Calculated properties

Task: estimate the r2SCAN ΔSCF on r2SCAN+rVV10 geometries result for a surface Rh atom (bonded to H and 9 Rh; level with the adsorbate-free surface's top heavy atom; one of 2 alike) beside reacted SiH2 (split into SiH (on Rh) and H (on Rh)) on pristine Rh(111) (coverage 1.01 × 10¹⁴ cm⁻²) (remark: its lab check passed, but had no case like this; other products may be lower).
Answer: Rh 3d5/2 BE (vs. EF, one-point calibration to experiment) 306.81 eV, ΔEB(Rh 3d5/2) relative to the substrate line -0.41 eV, ΔBE_initial(Rh 3d5/2) vs. substrate peak -0.46 eV and final-state relaxation term in BE(Rh 3d5/2) − BE(substrate Rh 3d5/2) 0.05 eV